Crystal & Space group & Case & Theory & Remark & Result & observed \\
\hline
orthorhombic Ti$_{2}$V$_{2}$CN & No. 44 & - & r2SCAN meta-GGA & - & mean atomic volume 12.0 Å³/atom & - \\
orthorhombic ordered Sn$_{0.125}$Si$_{0.875}$ & No. 35 & - & r2SCANh & - & theoretical lowest direct bandgap 0.812 eV & - \\
trigonal In$_{3}$Al$_{3}$P$_{2}$Sb$_{4}$ & No. 156 & - & HSE06 hybrid DFT & - & Debye characteristic temperature from elastic data 275.2 K & - \\
tetragonal Mn$_{2}$CoAl$_{3}$ & No. 123 & - & MACE-MPA-0 (machine-learned potential) & - & mean atomic volume 12.7 Å³/atom & - \\
rhombohedral LaZnAuAg & No. 160 & - & HSE03 & - & theoretical VBM–CBM gap 0.00 eV & - \\
Ir2CuSn & Fm-3m & - & MS0 & - & heat of formation 0.02 eV atom⁻¹ & - \\
NaLi2LaBi2 & P-3m1 & on the lattice of NaLi2LaSb2 & sX-LDA & doubtful: the gap is so narrow that the bands may be crossed or inverted & theoretical VBM–CBM gap 0.02 eV & - \\
trigonal PbHgS$_{2}$ & No. 156 & - & HSE12 & doubtful & hole conductivity effective mass (directional harmonic mean) 0.807 mₑ & - \\
tetragonal MgSc$_{2}$In & No. 123 & - & LAK & - & average DOS within approximately ±0.2 eV of the Fermi level 0.747 states/eV per atom; Fermi velocity averaged over the Fermi surface 3.050 10⁵ m/s & - \\
monoclinic Ba$_{2}$SnGeO$_{6}$ & No. 4 & - & vdW-DF2 & - & mean atomic volume 19.2 Å³/atom & - \\
trigonal Hf$_{2}$ZrCN$_{2}$ & No. 156 & +1.5% uniaxial strain parallel to [11$\bar{2}$0] & DFT (PBEsol) & - & min. optical phonon freq. at Γ (imag. as negative) 99.42 1/cm & - \\
trigonal NaLiMgTe$_{2}$ & No. 156 & - & PET-MAD-S 1.6 (machine-learned potential) & - & min. optical phonon freq. at Γ (imag. as negative) 58.16 1/cm; mean phonon thermal conductivity κ$_{ph}$ at a temperature of 300 K 2.136 W/m·K; κ$_{L}$ perpendicular to c at 300 K 2.645 W/m·K; lattice thermal conductivity parallel to c (300 K) 1.120 W/m·K; directionally averaged lattice thermal conductivity at 300 K without isotope scattering 2.164 W/m·K & - \\
triclinic ZnIn$_{3}$BiTe$_{4}$ & No. 1 & - & r2SCAN meta-GGA & - & theoretical VBM–CBM gap 0.93 eV & - \\
tetragonal ErOF & No. 129 & - & DFT (PBEsol) & - & largest atomic spin magnetic moment 2.870 Bohr magnetons & - \\
monoclinic PNO & No. 9 & (001) plane strained biaxially by +1.5% & HSE12s & - & theoretical VBM–CBM gap 6.91 eV & - \\
tetragonal BaSrPt & No. 107 & - & HISS & - & average DOS within approximately ±0.2 eV of the Fermi level 0.449 states/eV per atom & - \\
trigonal Mg$_{2}$Hg$_{2}$SSe$_{3}$ & No. 156 & (10$\bar{1}$0) plane strained biaxially by -2% & PET-OMAD-S (machine-learned potential) & - & mean atomic volume 26.1 Å³/atom & - \\
monoclinic C$_{3}$FN & No. 11 & - & HSE06+D3 & - & theoretical lowest direct bandgap 6.076 eV & - \\
tetragonal Cu$_{4}$Sn & No. 87 & (001) plane strained biaxially by -1.6% & HSE06 hybrid DFT & - & theoretical VBM–CBM gap 0.00 eV & - \\
rhombohedral MgTiO$_{3}$ & No. 155 & cell parameters taken from MgHfO$_{3}$ & r2SCAN meta-GGA & - & theoretical VBM–CBM gap 1.90 eV & unstrained MgTiO3 (R-3): band gap = 3.7 eV (298 K) \\
CaIr2BP & I4mm & - & DFT (PBEsol) & - & elastic constant C$_{33}$ 86.25 GPa; elastic constant C$_{44}$ 99.81 GPa; unscreened plasma energy averaged over polarisation directions 4.510 eV; intraband plasma frequency ω$_{p}$ (E ∥ ab) 4.166 eV; Drude plasma energy ħω_p along the c axis 5.128 eV; orientation-averaged ρλ product 16.27 10⁻¹⁶ Ω m² & - \\
monoclinic Pb$_{2}$GeSiSe$_{8}$ & No. 12 & - & HSE06 hybrid DFT & - & theoretical VBM–CBM gap 0.00 eV & - \\
RuPt2 & P-3m1 & - & BEEF-vdW & - & average DOS within approximately ±0.2 eV of the Fermi level 1.407 states/eV per atom; Fermi velocity averaged over the Fermi surface 3.845 10⁵ m/s; unscreened plasma energy averaged over polarisation directions 7.019 eV; intraband plasma frequency ω$_{p}$ (E ∥ ab) 7.423 eV; Drude plasma energy ħω_p along the c axis 6.133 eV; orientation-averaged ρλ product 5.139 10⁻¹⁶ Ω m² & - \\
orthorhombic PNbO$_{4}$ & No. 63 & - & B3LYP & - & mean atomic volume 17.1 Å³/atom & - \\
tetragonal ordered SnS$_{0.5}$Se$_{0.5}$ & No. 141 & at 2 gigapascals & WC & - & mean atomic volume 24.9 Å³/atom & - \\
tetragonal Sr$_{2}$CuCoSi$_{2}$ & No. 115 & - & r2SCAN+rVV10 & - & net magnetization 0.21 μB/atom & - \\
tetragonal Ba$_{2}$SrNSb & No. 123 & - & AM05 & - & min. optical phonon freq. at Γ (imag. as negative) -71.41 1/cm & - \\
monoclinic CaBiS$_{3}$ & No. 12 & cell parameters taken from CaBiSe$_{3}$ & HSE06 hybrid DFT & doubtful: it relaxed to a cell whose proportions differ from the given one's by over 8% & theoretical lowest direct bandgap 2.321 eV & - \\
tetragonal InGe$_{2}$NbO$_{8}$ & No. 119 & - & r2SCAN meta-GGA & - & m$_{e}$* 1.56 mₑ & - \\
tetragonal AgInTe$_{2}$ & No. 121 & - & DFT (PBEsol) & - & min. optical phonon freq. at Γ (imag. as negative) 26.40 1/cm & - \\
tetragonal Sr$_{2}$AuO$_{4}$ & No. 139 & - & DFT (PBEsol) & - & theoretical VBM–CBM gap 0.00 eV & - \\
monoclinic ordered HgS$_{0.25}$Se$_{0.75}$ & No. 6 & - & HSE06 hybrid DFT & - & mean atomic volume 28.7 Å³/atom & - \\